{"formula": "tetragonal CoTa", "sg": "P4/mmm, tetragonal", "xc": "LAK", "remark": "not the ground state", "D(E) averaged from about 0.2 eV below to about 0.2 eV above E_F [states/eV per atom]": 0.214, "Fermi-surface average of v_F [10⁵ m/s]": 4.412, "electron spin polarization in an energy window around E_F [%]": 46.66, "largest local spin magnetic moment μ_spin [μB]": 1.790}